First-principles data

formula; space group; case; method; remark; result
the aqueous cleavage of the Si-N bond of SiF3-N(SiH3)2 (a cluster model of silicon nitride) by H2F3⁻; -; 3 further explicit waters, etchant at 1 mol/L, associative path; PBE0-D3(BJ)/SMD//B3LYP-D4; this method missed its lab check; "Gibbs energy of the third intermediate relative to the separated reactants (adduct, 25 °C) -49.5 kJ/mol; Gibbs energy of the product complex relative to the separated reactants (25 °C) -57.1 kJ/mol"
ZnS(110) (B3 structure) with a partially dissociated H2S layer (1:1 with surface Zn, one-third present as SH + H); -; "band of the S-H stretch of SH2 bonded to Zn (the 6th highest in wavenumber of 6 such; one mode per cell), A_cell = 1.2 nm²"; rev-vdW-DF2; not checked against measurements; infrared intensity (per cell, field normal to the surface) 0.1 km/mol
gas-phase dissociative electron attachment e⁻ + AsCl2(NEtMe) → AsCl(NEtMe) + Cl⁻; -; -; B2GP-PLYP-D3(BJ)//ωB97X-D3(BJ); not checked against measurements; thermochemical threshold energy at 0 K -0.21 eV
otherwise bare amorphous HfO2 slab carrying 10.0 adsorbed HF per nm²; -; A = 1.20 nm² per surface cell; r²SCAN+rVV10; "a rebuilt layer, which a real surface needn't reach; one patch of a glass that a learned potential made"; "mean Bader charge before the modification (surface Hf bonded to 1 F of the added atoms) 2.66 e; mean Bader charge after the modification (surface Hf bonded to 1 F of the added atoms) 2.75 e; mean length of the intact back bonds to O before the modification (surface Hf bonded to 1 F of the added atoms) 2.138 Å; mean length of the intact back bonds to O after the modification (surface Hf bonded to 1 F of the added atoms) 2.142 Å"
shorted MFM stack of IrAl(110)/o-Hf0.5Zr0.5O2(001) (Pca21)/IrAl(110); -; 8 cation planes thick, ordered alloy, CsCl-type IrAl strained to fit the film, abrupt single-domain model, polarization counted from cubic fluorite, planes counted from the interface that the polarization points away from; r²SCAN+rVV10; not checked against measurements; "mean cation Bader charge in cation plane 1 2.54 e; mean cation Bader charge in cation plane 2 2.67 e; mean cation Bader charge in cation plane 3 2.67 e; mean cation Bader charge in cation plane 4 2.67 e; mean cation Bader charge in cation plane 5 2.67 e; mean cation Bader charge in cation plane 6 2.67 e"
cleavage of hydrogen from surface-bound CH3NCCH2, with CH3NCCH and H both staying adsorbed, on RuAl(100) terminated by aluminum; -; -; harmonic transition-state theory on RPBE//rev-vdW-DF2; -; "log10 of the forward rate constant in s⁻¹ (200 °C) -2.7; log10 of the forward rate constant in s⁻¹ (300 °C) 0.2; log10 of the forward rate constant in s⁻¹ (400 °C) 2.2; log10 of the backward rate constant in s⁻¹ (300 °C, per site at unit coverages) 5.3; log10 of the reaction probability per collision from the gas (300 °C) -5.0"
potassium-intercalated graphite (KC8); -; structure optimized with r2SCAN, axes chosen so that c > b > a; DFT-PBEsol; -; mean Fermi velocity 6.67 ×10⁵ m/s
amorphous Ga-Zn oxide (Ga:Zn = 5:1); -; "Zn atom (neighbours O at 1.89, 1.91 and 1.93 Å; nearest metal Ga at 2.97 Å; 2.3 Å from the defect) at an O vacancy (charge +1; the missing O was bonded to 1 Ga and 2 Zn; nearest metals Ga at 1.9 Å, Zn at 2.3 Å, Zn at 2.5 Å, Ga at 3.3 Å and Ga at 3.5 Å)"; LAK on r²SCAN geometries; "not checked against measurements; a learned potential made the glass; the isotropic part lacks core polarization; this form is never the stable one in HSE06"; "isotropic ⁶⁷Zn hyperfine coupling 19.4 MHz; principal ⁶⁷Zn hyperfine value (smallest in size) 16.1 MHz; principal ⁶⁷Zn hyperfine value (middle in size) 16.4 MHz; principal ⁶⁷Zn hyperfine value (largest in size) 25.6 MHz"
Cl-substituted C54-TiSi2(131) (one Ti site, 4.6 Å below the Si/Ti-terminated surface); -; shortest axis a, longest axis c, chlorine relaxes out of the lattice site; r²SCAN+rVV10 on rescaled rev-vdW-DF2 geometries; "the same calculation in rev-vdW-DF2 missed its lab check on pure metals; a host atom moved far off its site; metastable, as a structure with a displaced host atom lies lower"; substitution energy (Cl taken from gaseous HCl minus ½ H2, Ti returned to solid Ti) 5.42 eV
hydrogenated a-SiCN containing 39 atom % H (Si36N22C28H54 supercell); -; reaction Si-N + CH3OH → Si-OCH3 + H-N of one molecule with one Si-N bond, at one 1.76 Å bond picked as typical, with the attacked Si bonded to 4 N, and the leaving N to 1 H and 2 Si at angles of 112° and 113° to the bond, at the transition state; r²SCAN+rVV10; "the glass is a bond-switching model; the highest of 2 saddles"; "Bader charge of the attacked Si 3.06 e; Bader charge of the leaving N -1.62 e; Bader charge of the molecule's O -1.40 e; Bader charge of the transferred H 0.45 e"
amorphous oxide of In and Zn in the atomic ratio 5:1; -; "In atom (bonded to 5 O; to 6 O without the defect; 2.74 Å from the defect) at an O vacancy holding two H (charge 0; as two H on metals; the missing O was bonded to 4 In and 1 Zn; nearest metals Zn at 1.7 Å, In at 2.4 Å, In at 2.6 Å, In at 2.7 Å and In at 2.7 Å)"; HSE06 on r²SCAN geometries; "such values missed their lab check, which had only other elements; a learned potential made the glass"; quadrupole coupling C_Q of ¹¹⁵In 253 MHz
melt-quenched amorphous InGaZnO4 (quench rate 3 K/ps); -; "O atom (neighbours Ga at 1.95 Å (which has 4 O), Ga at 2.00 Å (4 O), In at 2.07 Å (4 O), Zn at 2.11 Å (5 O); 2.44 Å from the defect) at an O vacancy (charge +2; the missing O was bonded to 2 In, 1 Ga and 1 Zn; nearest metals Zn at 2.0 Å, In at 2.4 Å, Ga at 2.6 Å, In at 2.8 Å and Zn at 3.2 Å)"; r²SCAN ΔSCF; "not checked against measurements; a learned potential made the glass; without the cell's charged background, about 0.2 eV higher per unit of positive charge"; core-level O 1s binding-energy shift (relative to its element's mean in the defect-free film) 1.10 eV
In-Ga-Zn oxide (amorphous, 3:2:1 metal atomic ratio); -; "O atom (of those within 4 Å) whose 1s level changes most at an O vacancy holding one H (charge -1; with two electrons trapped on metals)"; LAK on r²SCAN geometries; "such values missed their lab check; a learned potential made the glass; most sites may ionize in a larger cell; some sites include a lasting rearrangement of the glass; most sites are probably less stable than at charge +1"; "size of the quadrupole coupling C_Q of ¹⁷O (mean over 6 sites) 3.25 MHz; size of the quadrupole coupling C_Q of ¹⁷O (lowest of 6 sites) 2.32 MHz; size of the quadrupole coupling C_Q of ¹⁷O (highest of 6 sites) 4.59 MHz; scatter (1σ) of the size of the quadrupole coupling C_Q of ¹⁷O (over 6 sites) 0.93 MHz"
amorphous In-Ga-Zn oxide (In:Ga:Zn = 1:3:6); -; "O atom (of a hydroxyl; neighbours Zn at 1.97 Å (which has 4 O), In at 2.14 Å (5 O); H at 0.970 Å; 0.97 Å from the defect) at interstitial H (charge +1; as a hydroxyl; nearest metals Zn at 2.5 Å, Zn at 2.5 Å, In at 2.7 Å, Ga at 2.9 Å and Zn at 3.0 Å)"; DFT-r2SCAN; "not checked against measurements; a learned potential made the glass; the structure isn't a minimum in HSE06; without the cell's charged background, about 0.2 eV higher per unit of positive charge; with the core hole its sign may differ"; "initial-state O 1s binding-energy shift (relative to its element's mean in the defect-free film) 0.56 eV; initial-state O 1s binding-energy shift (relative to the same atom without the defect) 1.00 eV"
*BH2I → *BH2 + *I over Mo(111); -; -; harmonic transition-state theory on RPBE//rev-vdW-DF2; "no saddle was found on the path; a reactant or product has no intact minimum"; log10 of the backward rate constant in s⁻¹ (300 °C, per site at unit coverages) -16.3
CH3OH(ads) → CH2OH(ads) + H(ads) on Rh(111) at a CO precoverage of 6.0 nm⁻²; -; lateral cell area: 1.01 nm²; rev-vdW-DF2; -; "C-H distance in the transition state (breaking bond) 1.52 Å; magnitude of the transition state's imaginary frequency (rigid slab) 919 cm-1; net Bader charge on the adsorbate in the transition state 0.14 e; zero-point correction to the forward barrier -0.17 eV"
bare W(110); -; "tricarbonyl(trimethylenemethane)ruthenium adsorbed on a full inhibitor layer of butylphosphonic acid (bound by BuPO3H2 → PC4H10O3* + ½ H2; 5.4 per nm²), 1.48 nm² cell"; r²SCAN+rVV10; not checked against measurements; molecular adsorption energy (negative if bound) -0.48 eV
wurtzite-type GaN with zinc substituted on 16.7% and zirconium on 16.7% of the cation sites; -; (0001)-oriented film at 0% biaxial strain, single Ga32Zn8Zr8N48 special quasirandom structure, monodomain; DFT-r2SCAN; not checked against measurements; "elastic constant C11 290 GPa; elastic constant C12 133 GPa; elastic constant C13 112 GPa; elastic constant C33 267 GPa; elastic constant C44 76 GPa"
CH2NCH2* → CH2NCH* + H* on the Mo/N-terminated β-Mo2N(001) surface; -; -; harmonic transition-state theory on r²SCAN+rVV10//rev-vdW-DF2; "the same calculation in rev-vdW-DF2 missed its lab check on barriers; the program warned about an electronic state"; "log10 of the forward rate constant in s⁻¹ (200 °C) 9.1; log10 of the forward rate constant in s⁻¹ (300 °C) 9.8; log10 of the forward rate constant in s⁻¹ (400 °C) 10.3; log10 of the backward rate constant in s⁻¹ (300 °C, per site at unit coverages) 7.1"
amorphous In-Ga-Zn oxide (In:Ga:Zn = 5:1:3); -; Ga atom (bonded to 4 O at 1.82 to 1.90 Å), defect-free, quenched sample 2; DFT-r2SCAN; "such values missed their lab check; a learned potential made the glass"; "quadrupole coupling C_Q of ⁷¹Ga 16.8 MHz; field-gradient asymmetry η 0.11"
TiOsP; P-62m; r2SCAN structure; r²SCAN+SOC + Boltzmann transport with a constant mean free path; "the same calculation in r2SCAN missed its lab check; so anisotropic that a polycrystal's value can lie far from the mean"; "apparent carrier density from the size of the mean Hall coefficient at 295 K 2.49 ×10²² cm⁻³; Hall mobility at 295 K per nm of mean free path 1.43 cm²/(V s)"
cubic scandium sesquioxide; -; tin incorporated on the scandium sublattice (SnSc), 8a site, 6-fold coordinated by O, average neighbour distance 2.12 Å, with elemental reservoirs; r²SCAN with HSE06 band edges; not checked against measurements; "formation energy with Fermi level in mid gap 5.28 eV; most stable charge with Fermi level in mid gap 1 e"
In2O3 in the amorphous phase; -; "O atom (of a hydroxyl; neighbours In at 2.18 Å (which has 5 O), In at 2.19 Å (5 O), In at 2.29 Å (7 O); H at 1.001 Å; 1.0 Å from the defect) at interstitial H (charge +1; as a hydroxyl; nearest metals In at 2.5 Å, In at 2.5 Å, In at 2.7 Å, In at 2.8 Å and In at 2.9 Å)"; HSE06 ΔSCF on r²SCAN geometries; "a learned potential made the glass; without the cell's charged background, about 0.2 eV higher per unit of positive charge"; core-level O 1s binding-energy shift (relative to its element's mean in the defect-free film) 1.43 eV
SnH(AsH3)⁺ + H + 2e⁻ channel in electron ionization of gaseous SnH2(AsH3); -; -; B2GP-PLYP-D3(BJ)//ωB97X-D3(BJ); not checked against measurements; thermochemical threshold energy at 0 K 8.96 eV
Ni; Fm-3m; adsorbed atomic O on the (111) surface, unreconstructed, with the A step (close-packed, with a square microfacet), on the vicinal (557) surface with terraces 12.0 Å wide, one O per 7.3 Å of step, with O in the terrace's middle, bonded to 1 Ni of the terrace; DFT-PBEsol; -; magnetic moment of O 0.5 μB
bond-cleaving attack of water, assisted by F⁻, on the Si–N bond of the Si3N4 cluster model SiF3-N(SiH3)2 in the aqueous phase; -; with 3 extra explicit water molecules and 1 M etchant, via an associative route; r²SCAN-D4/SMD//B3LYP-D4; "this method missed its lab check; in ωB97M-V/SMD it lies below a neighboring minimum, so is no barrier from that side"; "Gibbs energy of the third transition state relative to the separated reactants (2 H transfers, 25 °C) 2.1 kJ/mol; Gibbs energy of the fifth transition state relative to the separated reactants (H transfer, 25 °C) -1.2 kJ/mol; Gibbs energy of the sixth transition state relative to the separated reactants (Si-N breaks, 25 °C) -3.6 kJ/mol"
adsorbate-free InP(110); -; "reaction SiH4(g) → SiH3* + H* (dissociative adsorption; SiH3 goes to the P atom and H to the In atom) at two bonded surface atoms (bare In and bare P), lateral cell size 1.47 nm²"; RPBE//r²SCAN+rVV10; not checked against measurements; "adsorption energy before reaction (negative if bound) 0.10 eV; reaction energy (from the separated reactants to the product) -0.08 eV"
gaseous NI; -; name: nitrogen monoiodide; ωB97X-D3(BJ); -; "zero-point energy 0.040 eV; harmonic wavenumber 646 cm-1"
pseudomorphic Ti film on the bare ZrN(100) surface; -; 2 ML film; r²SCAN+rVV10; -; "work function 3.32 eV; shortest distance from the first layer to substrate N 2.06 Å; magnitude of the top layer's Hirshfeld spin moment per atom 0.00 μB; top layer's d-band centre relative to the Fermi level 1.06 eV"
GaAs (F-43m) at a substitutional Bi doping level of 3.4×10²⁰ cm⁻³ (As-site dopant fraction x = 1.56%); -; regularly spaced neutral dopants, constrained to the pristine r2SCAN cell, no SO coupling; DFT-r2SCAN; not checked against measurements; "calculated band gap of the undoped host 0.925 eV; calculated gap between the doped cell's filled and empty bands (at the sampled k-points) 0.886 eV"
hexagonal lanthanum sesquioxide; P-3m1; fluorine incorporated on the oxygen sublattice (FO), charge 0, spin 1/2, on the O site with 6 La at a mean 2.73 Å, about C3v symmetry, nucleus: La with 7 O at 2.35 to 2.73 Å, 3.88 Å from the atom with the most spin, mean of 3 alike; r²SCAN on HSE06 geometries; "this charge is never the stable one; the defect's images may have set the spin's place"; net spin on the atom (in its Voronoi cell) 0.002 electrons
gas-phase reaction [InCl2(OAc)]2 → 2 InCl2(OAc); -; -; CCSD(T)//PBE0-D3(BJ); not checked against measurements; dissociation enthalpy at 298 K 105.0 kJ/mol